Computed values

Formula	Symmetry	Theory	Result
CsTlIBr	R3m	r²SCAN shifted to the HSE06 gap+SOC	refractive index at long wavelengths 1.96; electronic permittivity 3.85; refractive index at 589 nm 2.05; birefringence at long wavelengths 0.019; birefringence at 589 nm 0.020; Abbe number 15
BaSnTeO6	P-31c	r²SCAN shifted to the HSE06 gap	refractive index at long wavelengths 1.78; electronic permittivity 3.18; refractive index at 589 nm 1.81; birefringence at long wavelengths 0.027; birefringence at 589 nm 0.029; Abbe number 44
actinium cobalt oxide (Ac3CoO6)	Cmc2_1	r²SCAN+U shifted to the HSE06 gap	refractive index at long wavelengths 1.97; electronic permittivity 3.87; refractive index at 589 nm 2.02; birefringence at long wavelengths 0.062; birefringence at 589 nm 0.077; Abbe number 25
PbZrO4	I41md	r²SCAN shifted to the HSE06 gap	refractive index at long wavelengths 2.21; electronic permittivity 4.87; refractive index at 589 nm 2.31; birefringence at long wavelengths 0.121; birefringence at 589 nm 0.118; onset of direct absorption at 1 per μm 2.90 eV
PbCuTe2O7	Pbcm	r²SCAN shifted to the HSE06 gap	refractive index at long wavelengths 2.10; electronic permittivity 4.40; refractive index at 589 nm 2.16; birefringence at long wavelengths 0.154; birefringence at 589 nm 0.198; Abbe number 22
Rb3CmSb2O6	P-3m1	r²SCAN shifted to the HSE06 gap	refractive index at long wavelengths 1.88; electronic permittivity 3.53; refractive index at 589 nm 1.94; birefringence at long wavelengths 0.066; birefringence at 589 nm 0.081; Abbe number 20
Rb4Au2AsP	Amm2	r²SCAN+rVV10 shifted to the HSE06 gap	refractive index at long wavelengths 2.57; electronic permittivity 6.59; refractive index at 589 nm 3.13; birefringence at long wavelengths 0.512; birefringence at 589 nm 0.781; onset of direct absorption at 1 per μm 2.03 eV
potassium palladium phosphide (K2PdP2)	Cmcm	r²SCAN+rVV10 shifted to the HSE06 gap	refractive index at long wavelengths 2.72; electronic permittivity 7.38; refractive index at 589 nm 3.57; birefringence at long wavelengths 0.524; birefringence at 589 nm 1.451; onset of direct absorption at 1 per μm 2.20 eV
C6H6N4O3Pb	P2_1/c	r²SCAN+rVV10 shifted to the HSE06 gap	refractive index at long wavelengths 1.94; electronic permittivity 3.77; refractive index at 589 nm 2.01; birefringence at long wavelengths 0.260; birefringence at 589 nm 0.295; Abbe number 19
YWN3	R3c	r²SCAN shifted to the HSE06 gap	refractive index at long wavelengths 3.17; electronic permittivity 10.0; refractive index at 589 nm 3.56; birefringence at long wavelengths 0.399; birefringence at 589 nm 0.542; onset of direct absorption at 1 per μm 2.61 eV
MgCd2ZnTe4	I-4	r²SCAN shifted to the HSE06 gap+SOC	refractive index at long wavelengths 2.58; electronic permittivity 6.67; refractive index at 589 nm 2.94; birefringence at long wavelengths 0.014; birefringence at 589 nm 0.019; onset of direct absorption at 1 per μm 1.88 eV
Sb3O4F	P21/c	r²SCAN shifted to the HSE06 gap	refractive index at long wavelengths 2.03; electronic permittivity 4.12; refractive index at 589 nm 2.10; birefringence at long wavelengths 0.052; birefringence at 589 nm 0.062; Abbe number 21
Li2SiOS2	Cmc21	r²SCAN shifted to the HSE06 gap	refractive index at long wavelengths 1.88; electronic permittivity 3.54; refractive index at 589 nm 1.92; birefringence at long wavelengths 0.172; birefringence at 589 nm 0.193; Abbe number 31
francium palladium chloride (Fr2PdCl5)	P4/mmm	r²SCAN+rVV10 shifted to the HSE06 gap	refractive index at long wavelengths 2.88; electronic permittivity 8.28; birefringence at long wavelengths 2.367; birefringence at 589 nm 1.393; onset of direct absorption at 1 per μm 1.60 eV; computed onset above band gap 0.02 eV
RbF2	I4/mmm	r²SCAN shifted to the HSE06 gap	refractive index at long wavelengths 1.50; electronic permittivity 2.24; refractive index at 589 nm 1.52; birefringence at long wavelengths 0.358; birefringence at 589 nm 0.413; onset of direct absorption at 1 per μm 4.42 eV
RbPoS3	P-1	r²SCAN+rVV10 shifted to the HSE06 gap	refractive index at long wavelengths 2.60; electronic permittivity 6.74; refractive index at 589 nm 2.95; birefringence at long wavelengths 0.433; birefringence at 589 nm 0.711; onset of direct absorption at 1 per μm 1.93 eV
C17H18O3S	P-1	r²SCAN+rVV10 shifted to the HSE06 gap	refractive index at long wavelengths 1.76; electronic permittivity 3.10; refractive index at 589 nm 1.80; birefringence at long wavelengths 0.195; birefringence at 589 nm 0.217; Abbe number 27
potassium manganese chloride (K2MnCl5)	I4mm	r²SCAN+U+rVV10 shifted to the HSE06 gap	refractive index at long wavelengths 1.85; electronic permittivity 3.42; refractive index at 589 nm 2.42; birefringence at long wavelengths 0.224; birefringence at 589 nm 0.609; onset of direct absorption at 1 per μm 2.15 eV
Na2NbI6	R-3	r²SCAN+rVV10 shifted to the HSE06 gap	refractive index at long wavelengths 2.35; electronic permittivity 5.53; refractive index at 589 nm 2.56; birefringence at long wavelengths 0.084; birefringence at 589 nm 0.348; onset of direct absorption at 1 per μm 1.23 eV
potassium neptunium titanium selenide (K3NpTi2Se6)	C2/m	r²SCAN+rVV10 shifted to the HSE06 gap	refractive index at long wavelengths 2.79; electronic permittivity 7.79; refractive index at 589 nm 2.03; birefringence at long wavelengths 0.996; birefringence at 589 nm 0.363; onset of direct absorption at 1 per μm 1.38 eV
NaSbTeO6	P-31c	r²SCAN shifted to the HSE06 gap	refractive index at long wavelengths 1.78; electronic permittivity 3.16; refractive index at 589 nm 1.81; birefringence at long wavelengths 0.082; birefringence at 589 nm 0.086; Abbe number 42
Hg4SiSe6	Cc	r²SCAN+rVV10 shifted to the HSE06 gap	refractive index at long wavelengths 3.08; electronic permittivity 9.49; refractive index at 589 nm 3.21; birefringence at long wavelengths 0.107; birefringence at 589 nm 0.182; onset of direct absorption at 1 per μm 0.78 eV
rubidium cadmium phosphide (RbCd4P3)	R-3m	r²SCAN+rVV10 shifted to the HSE06 gap	refractive index at long wavelengths 3.21; electronic permittivity 10.3; refractive index at 589 nm 4.07; birefringence at long wavelengths 0.295; birefringence at 589 nm 0.053; onset of direct absorption at 1 per μm 0.65 eV
copper gallium tin sulfide (CuGaSnS4)	I-4	r²SCAN shifted to the HSE06 gap	refractive index at long wavelengths 2.58; electronic permittivity 6.67; refractive index at 589 nm 2.99; birefringence at long wavelengths 0.079; birefringence at 589 nm 0.224; onset of direct absorption at 1 per μm 2.12 eV
Bi2AlS4Cl	C2/m	r²SCAN shifted to the HSE06 gap+SOC	refractive index at long wavelengths 2.97; electronic permittivity 8.85; refractive index at 589 nm 3.41; birefringence at long wavelengths 0.229; birefringence at 589 nm 0.342; onset of direct absorption at 1 per μm 2.31 eV
sodium lithium beryllium hydride (Na3LiBe2H8)	P-3m1	r²SCAN shifted to the HSE06 gap	refractive index at long wavelengths 1.69; electronic permittivity 2.85; refractive index at 589 nm 1.72; birefringence at long wavelengths 0.022; birefringence at 589 nm 0.024; Abbe number 30
Cs2LiPS4	Fddd	r²SCAN+rVV10 shifted to the HSE06 gap	refractive index at long wavelengths 1.92; electronic permittivity 3.68; refractive index at 589 nm 1.97; birefringence at long wavelengths 0.029; birefringence at 589 nm 0.032; Abbe number 25
C13H8N2O5	P-1	r²SCAN+rVV10 shifted to the HSE06 gap	refractive index at long wavelengths 1.85; electronic permittivity 3.43; refractive index at 589 nm 1.92; birefringence at long wavelengths 0.441; birefringence at 589 nm 0.499; Abbe number 16
Zn3Co2Fe12O24	Imm2	r²SCAN+U shifted to the HSE06 gap	refractive index at long wavelengths 2.27; electronic permittivity 5.17; refractive index at 589 nm 3.00; birefringence at long wavelengths 0.074; birefringence at 589 nm 0.732; onset of direct absorption at 1 per μm 2.11 eV
Dy4B4O11F2	C2/c	r²SCAN shifted to the HSE06 gap	refractive index at long wavelengths 1.82; electronic permittivity 3.30; refractive index at 589 nm 1.84; birefringence at long wavelengths 0.034; birefringence at 589 nm 0.035; Abbe number 69
SrMgSbI	R-3m	r²SCAN+rVV10 shifted to the HSE06 gap	refractive index at long wavelengths 2.47; electronic permittivity 6.12; refractive index at 589 nm 2.75; birefringence at long wavelengths 0.043; birefringence at 589 nm 0.107; onset of direct absorption at 1 per μm 2.95 eV
CsMnBr2Cl	P4/mmm	r²SCAN+U+rVV10 shifted to the HSE06 gap	refractive index at long wavelengths 1.86; electronic permittivity 3.46; refractive index at 589 nm 1.90; birefringence at long wavelengths 0.035; birefringence at 589 nm 0.042; Abbe number 30